1. gaseous SbH2Br, name: bromodihydridoantimony: PBE0-D3(BJ)//ωB97X-D3(BJ) (remark: not checked against measurements) ionization energy without geometry relaxation 9.56 eV, first adiabatic ionization energy (cation relaxes to a rearranged structure) 9.10 eV, EA (vertical) 0.31 eV, electron affinity (adiabatic) 1.15 eV, vertical electron detachment energy of the anion 2.04 eV
2. α-Ta, relaxed using the r2SCAN functional: HSE06 + Boltzmann transport with a constant mean free path (remark: the same calculation in r2SCAN missed its lab check) apparent carrier conc. n_Hall at 295 K (from magnitude of avg. RH) 6.58 ×10²² cm⁻³, Hall mobility at 295 K divided by the mean free path in nm 2.12 cm² V⁻¹ s⁻¹
3. tetragonal PbTiO3 (P4mm), sodium interstitial, chemical potentials referenced to the elemental phases: r2SCAN with HSE06 band edges (remark: a lower state may be missing; not checked against measurements) formation energy for EF in the middle of the band gap 0.44 eV, favoured charge state with the Fermi energy at the middle of the band gap 1 e
4. entrance-channel complex of the gas-phase Co(CH2CHCH2)(CO)3 + AlH3 → CoH(CO)3 + AlH2(CH2CHCH2) exchange reaction, 2S+1 = 1: ωB97X-D3(BJ) entropy relative to the separated reactants at 298 K and 1 bar -157.6 J/(mol K), internuclear distance R(Co–Al) of the additional bond between the two reactant fragments 2.72 Å, Mayer bond index of the additional Co–Al bond joining the two reactants 0.29, sum of Hirshfeld atomic charges Σq over the fragment from reactant 1 0.30 e
5. a free-standing (11-20) film of 10 cation layers cut from wurtzite (P63mc) AlN, with 4 H2O taken up on each face per 27 Å² cell: r2SCAN+rVV10 (remark: not checked against measurements; some molecules are loosely bound and turn easily; sensitive to the arrangement of H; the k-mesh can miss a band edge) VBM depth below the mean vacuum level of the two faces 6.83 eV, χ (mean of both faces) 2.13 eV, computed band gap (counting any surface states) 4.71 eV
6. alpha-Al2O3, vacant Al lattice site, -3 charge state, excluding phonon scattering by free carriers, isotropic average: r2SCAN + T-matrix and Boltzmann transport (remark: this method missed its lab check on dopants that give free carriers; the defect's scattering is probably a little low; the change in the bonds probably reaches beyond the atoms calculated; a lower structure may have been missed; this charge state may not be the stable one) defect density required to reduce the lattice thermal conductivity by 10% at 300 K 2.8e+19 cm⁻³, defect density required to reduce the lattice thermal conductivity by 50% at 300 K 4.7e+20 cm⁻³
7. ZnO (P6_3mc), 90° Shockley partial dislocation on the basal plane, Burgers vector b = 1/3⟨1-100⟩, dislocation line ∥ ⟨11-20⟩, glide plane (0001), most stable core found, periodic dipole array, core–core distance 15 Å: dielectric-dependent r2SCAN hybrid on r2SCAN geometries (remark: the same calculation in HSE06 missed its lab check; the cell has little or no gap, so it may not be converged; an electronic state is unsure) highest occupied level relative to the bulk VBM, over both cores (bulk band gap 3.36 eV) 2.01 eV, lowest empty electronic level of the two cores, referenced to the bulk Ev (Eg,bulk = 3.36 eV) 2.59 eV
8. gaseous InH3(C2H4)⁻, doublet, anion of: (ethylene)trihydridoindium: ωB97X-D3(BJ) distance from the In centre to the nearest ligand H atom 1.777 Å, longest centre–ligand distance r_max(In–H) 1.787 Å, distance from the In centre to the nearest ligand C atom 2.280 Å, longest centre–ligand distance r_max(In–C) 3.079 Å, smallest C2H4-In-H angle 100 degrees, largest C2H4-In-H angle 122 degrees